First-principles data

- Mg2P2Zn in P3m1: a calculation of effective masses (r2SCAN on HSE06's structure, without spin-orbit coupling) magnitude of the exchange splitting of the valence band edge 0.00 eV, larger of mean me* and mean mh* at the r²SCAN level 0.45 m0
- Ba7TiSn6O21 in R-3: a calculation of effective masses (r2SCAN on HSE06's structure, without spin-orbit coupling) magnitude of the exchange splitting of the valence band edge 0.00 eV